Computed values

Within r²SCAN on HSE06 geometries, Tc on Ga's site in β-Ga2O3 (C2/m) (charge +1, spin 3/2, on the Ga site with 6 O at a mean 2.00 Å, about Cs symmetry, nucleus: Ga with 4 O at 1.82 to 1.86 Å, 3.38 Å from the atom with the most spin, mean of 2 alike, the higher in isotropic coupling's size of 2 such) (remark: the isotropic part lacks core polarization; in a test radical the isotropic part was over 25% off the all-electron value) is found to have a ⁶⁹Ga isotropic hyperfine coupling of 20.3 MHz and a dipolar hyperfine coupling T(⁶⁹Ga) (A∥ = A_iso + 2T) of 1.31 MHz.
Within HSE06, a Mn–N defect pair (Mn_Ga–N_i) in wurtzite GaN (charge +1, spin 2, about Cs symmetry, nucleus: Ga with 4 N at 1.94 to 1.96 Å, 3.17 Å from the atom with the most spin, mean of 2 alike) (remark: a state with opposed spins is lower; not HSE06's ground state; the isotropic part lacks core polarization) is found to have a ⁶⁹Ga isotropic hyperfine coupling of 14.2 MHz and a dipolar hyperfine coupling T(⁶⁹Ga) (A∥ = A_iso + 2T) of 1.15 MHz.